Y3CuAl2 (P4/mmm, No. 123) was studied in r2SCAN, where its reflectivity at 450 nm equals 55 %, its reflectivity at 550 nm equals 58 %, its reflectivity at 633 nm equals 53 % and its reflectivity at 650 nm equals 53 %.
AgSnTe2 (R-3m, No. 166) was studied in r2SCAN+rVV10, where its reflectivity at 450 nm equals 62 %, its reflectivity at 550 nm equals 37 %, its reflectivity at 633 nm equals 44 % and its reflectivity at 650 nm equals 48 %.
HfTi2Ir3 (P4/mmm, No. 123) was studied in r2SCAN, where its reflectivity at 450 nm equals 51 %, its reflectivity at 550 nm equals 56 %, its reflectivity at 633 nm equals 54 % and its reflectivity at 650 nm equals 53 %.
Within r2SCAN, MoNi5 (P-62m) is found to have a reflectivity at 450 nm of 69 %, a reflectivity at 550 nm of 64 %, a reflectivity at 633 nm of 60 % and a reflectivity at 650 nm of 60 %.
Within r2SCAN, Pd6AlGe (P4/mmm) is found to have a reflectivity at 450 nm of 65 %, a reflectivity at 550 nm of 67 %, a reflectivity at 633 nm of 61 % and a reflectivity at 650 nm of 61 %.
MgTi3N (Cmcm, No. 63) was studied in r2SCAN, where its reflectivity at 450 nm equals 48 %, its reflectivity at 550 nm equals 53 %, its reflectivity at 633 nm equals 55 % and its reflectivity at 650 nm equals 56 %.
BaZr2As2O (P4/mmm, No. 123) was studied in r2SCAN, where its reflectivity at 450 nm equals 36 %, its reflectivity at 550 nm equals 29 %, its reflectivity at 633 nm equals 29 % and its reflectivity at 650 nm equals 30 %.
Within r2SCAN, Zr6CuIn2 (P-62m, No. 189) is found to have a reflectivity at 450 nm of 47 %, a reflectivity at 550 nm of 50 %, a reflectivity at 633 nm of 56 % and a reflectivity at 650 nm of 58 %.
Within r2SCAN, MoGeSi (P4/nmm, No. 129) is found to have a reflectivity at 450 nm of 51 %, a reflectivity at 550 nm of 48 %, a reflectivity at 633 nm of 45 % and a reflectivity at 650 nm of 45 %.
Within r2SCAN, Y2Ir5Zn5 (Pmmm, No. 47) is found to have a reflectivity at 450 nm of 54 %, a reflectivity at 550 nm of 58 %, a reflectivity at 633 nm of 62 % and a reflectivity at 650 nm of 62 %.
Within r2SCAN, Ti2WRh9 (P4/mmm, No. 123) is found to have a reflectivity at 450 nm of 72 %, a reflectivity at 550 nm of 65 %, a reflectivity at 633 nm of 65 % and a reflectivity at 650 nm of 65 %.
La2Ir2Cu (Immm, No. 71) was studied in r2SCAN, where its reflectivity at 450 nm equals 48 %, its reflectivity at 550 nm equals 47 %, its reflectivity at 633 nm equals 50 % and its reflectivity at 650 nm equals 50 %.
CaYPd (I4mm, No. 107) was studied in r2SCAN, where its reflectivity at 450 nm equals 42 %, its reflectivity at 550 nm equals 58 %, its reflectivity at 633 nm equals 65 % and its reflectivity at 650 nm equals 66 %.
TaMo2Cr (P4mm, No. 99) was studied in r2SCAN, where its reflectivity at 450 nm equals 59 %, its reflectivity at 550 nm equals 57 %, its reflectivity at 633 nm equals 58 % and its reflectivity at 650 nm equals 58 %.
Within r2SCAN, BaLaPt10 (Pmmm, No. 47) is found to have a reflectivity at 450 nm of 59 %, a reflectivity at 550 nm of 64 %, a reflectivity at 633 nm of 62 % and a reflectivity at 650 nm of 62 %.
CeCu3Mn4O12 (Im-3) was studied in r2SCAN+U, where its reflectivity at 450 nm equals 27 %, its reflectivity at 550 nm equals 25 %, its reflectivity at 633 nm equals 23 % and its reflectivity at 650 nm equals 23 %.